{"formula": "InAlO3", "sg": "C2/m", "xc": "DFT (PBEsol)", "shortest distance from Al to its first shell of neighbours [Å]": 1.757, "longest distance from Al to its first shell of neighbours [Å]": 1.803}